formula & symmetry & case & theory & average volume per atom [A^3/atom] \\
\hline
Pd$_2$Zr$_3$Ti & No. 99 & - & PBEsol & 18.5 \\
Co$_2$Ca$_2$BSi & No. 71 & (100) biaxial strain, ε = -3% & HSE06 & 16.9 \\
K₂TlAsBr₆ & R3, #146 & - & r2SCAN & 36.3 \\
Al$_5$Hf & No. 65 & - & TPSS & 16.7 \\
NbTi & No. 227 & - & r2SCAN & 17.5 \\
NbW$_3$C$_4$ & No. 38 & - & PET-MAD-S 1.6 (machine-learned potential) & 10.8 \\
Pd$_2$NiNb$_3$Ti$_6$ & No. 65 & - & r2SCAN & 16.0 \\
MnNiO2 & Cmmm & at 8 GPa & HSE06 & 9.7 \\
AlY$_3$Se$_2$ & No. 12 & - & r2SCAN & 25.1 \\
Si3GeTe4I4 & P1 & -0.75% biaxial strain in the (010) plane & HSE06+D3(BJ) & 33.0 \\
Nb5Co & P4/mmm & - & HSE06 & 16.5 \\
Hg$_2$MgSe$_3$ & No. 8 & - & PBEsol & 27.9 \\